According to r2SCAN, a (101)-oriented film of PtGaSi (platinum gallium silicide) (around 10 Å in thickness, indices relative to the ordered structure's axes, outermost Ga exchanged for Sn) (remark: doubtful) has a near-Fermi-level density of states (DOS, window half-width ≈ 0.2 eV) of 0.247 states/eV per atom.

According to PBEsol, Y8PTe4Se3 (space group R-3m, #166) has a near-Fermi-level density of states (DOS, window half-width ≈ 0.4 eV) of 0.410 states/eV per atom.

At the HSE12s level, the Ni-Cu compound Ni4Cu3 (space group I4/mmm, #139) shows a calculated bandgap energy of 0.00 eV.

According to r2SCAN, the (100) face of In3GaP4 (indium gallium phosphide) (space group I-42m, #121) (film 8.7 angstroms in thickness) has an E_vac − E_VBM of 5.48 eV.